crystal; symmetry; case; theory; remark; anisotropic component (A∥ − A_iso)/2 of the ⁹¹Zr hyperfine tensor [MHz]
monoclinic ZrO2; P21/c; F_i-F_O associate, charge +1, spin 1/2, on the O site with 3 Zr at a mean 2.09 Å, about C1 symmetry, nucleus: Zr with 7 O at 2.05 to 2.27 Å, 3.53 Å from the atom with the most spin; DD-PBE0 on HSE06 geometries; the isotropic part lacks core polarization; -0.11